{"formula": "Fe2InI6Cl2", "sg": "P1", "xc": "r2SCAN+U+rVV10", "V/N [Å³ per atom]": 39}
{"formula": "WDyO4Br", "sg": "P-1, No. 2", "xc": "r²SCAN", "elastic stiffness C44 [GPa]": 14.0, "elastic stiffness C55 [GPa]": 27.0, "elastic stiffness C66 [GPa]": 16.5, "elastic stiffness C14 [GPa]": -3.9, "elastic stiffness C15 [GPa]": 6.1, "elastic stiffness C16 [GPa]": 6.3}